DFT results

* L10 CoPt in P4/mmm: r2SCAN with spin-orbit coupling, self-consistent MAE per unit volume K in r2SCAN with self-consistent spin-orbit coupling 3.99 MJ/m³, MAE per magnetic atom (r2SCAN, self-consistent) 0.665 meV
* VTcCl$_6$ in R3: r2SCAN with spin-orbit coupling, self-consistent MAE per unit volume K in r2SCAN with self-consistent spin-orbit coupling -0.70 MJ/m³, MAE per magnetic atom (r2SCAN, self-consistent) -0.424 meV
* Ir$_2$MnAl in I4/mmm: r2SCAN with spin-orbit coupling, self-consistent MAE per unit volume K in r2SCAN with self-consistent spin-orbit coupling -2.42 MJ/m³, MAE per magnetic atom (r2SCAN, self-consistent) -0.824 meV